tetragonal strontium zirconate | rigid-ion Morse (force field) | energy difference ΔE with respect to the Cmcm phase: 3.05 meV/atom
α-quartz SiO2 in P3221 | AM05 | energy difference ΔE with respect to the Cmcm phase: -39.29 meV/atom
LiTaO3 in Pnma | SevenNet-l3i5+D3(BJ) (machine-learned potential) | energy difference ΔE with respect to the Cmcm phase: -102.8 meV/atom
orthorhombic molybdenum trioxide | SCAN (remark: doubtful: it includes the strain energy of another functional's geometry) | energy difference ΔE with respect to the Cmcm phase: -21.10 meV/atom
tetragonal CaTiO3 in I4/mcm | WC (remark: doubtful: it includes the strain energy of another functional's geometry) | energy difference ΔE with respect to the Cmcm phase: 5.41 meV/atom
SnTe in P63/mmc | rev-vdW-DF2 | energy difference ΔE with respect to the Cmcm phase: 153.6 meV/atom
MgTi2O5 in Pmmn | WC (remark: doubtful: it includes the strain energy of another functional's geometry) | energy difference ΔE with respect to the Cmcm phase: 153.8 meV/atom
rock-salt SnSe in Fm-3m | r2SCAN+rVV10 | energy difference ΔE with respect to the Cmcm phase: 21.79 meV/atom
PbSe in P63/mmc | GFN1-xTB (tight binding) | energy difference ΔE with respect to the Cmcm phase: 57.02 meV/atom
ilmenite sodium niobate | MACE-MPA-0 (machine-learned potential) | energy difference ΔE with respect to the Cmcm phase: -19.72 meV/atom
ZrSi2 in Fm-3m | DFT-PBEsol (remark: doubtful: it includes the strain energy of another functional's geometry) | energy difference ΔE with respect to the Cmcm phase: 932.0 meV/atom
cubic germanium monosulfide (GeS) in #216 | rev-vdW-DF2 | energy difference ΔE with respect to the Cmcm phase: 330.0 meV/atom
cubic yttrium monosilicide (YSi) in #225 | LDA (VWN) (remark: doubtful: it includes the strain energy of another functional's geometry) | energy difference ΔE with respect to the Cmcm phase: 425.9 meV/atom
cubic thallium iodide | LDA (VWN) (remark: doubtful: it includes the strain energy of another functional's geometry) | energy difference ΔE with respect to the Cmcm phase: 20.49 meV/atom
cubic copper(II) selenide (CuSe) in #216 | PBEsol+D3(BJ) (remark: doubtful: it includes the strain energy of another functional's geometry) | energy difference ΔE with respect to the Cmcm phase: 24.42 meV/atom
tetragonal sodium hydroxide (NaOH) in #129 | DFT-r2SCAN (remark: doubtful: it includes the strain energy of another functional's geometry) | energy difference ΔE with respect to the Cmcm phase: 33.22 meV/atom